Calculated properties

Q: What does PBE give for Mn3Pt12Al in No. 187?
A: The lattice constant a is 5.538 Å and the lattice constant c is 9.095 Å.